Compound & Symmetry & Method & Electronic DOS in a window of about ±0.2 eV centered on the Fermi energy [states/eV per atom] & Highest spin magnetic moment among all atomic sites [Bohr magnetons] & Largest absolute orbital contribution to an atom's magnetic moment [Bohr magnetons] \\
\hline
VPt₇ & Fm3̄m & PBEsol+SOC & 1.366 & 1.241 & 0.062 \\